ordered Mg0.75Zn0.25O in Imm2, orthorhombic was studied in r2SCAN, where its cell length a equals 3.475 Å, its lattice constant b equals 8.460 Å, its c-axis length equals 6.009 Å, its D_calc equals 3.803 g cm⁻³ and its average distance from each atom to its closest neighbor equals 2.002 Å. Within PBEsol, ordered Ta0.6Nb0.4N in P-6m2, hexagonal is found to have a cell length a of 2.928 Å, a c-axis length of 14.33 Å, a D_calc of 12.46 g cm⁻³ and an average distance from each atom to its closest neighbor of 2.213 Å.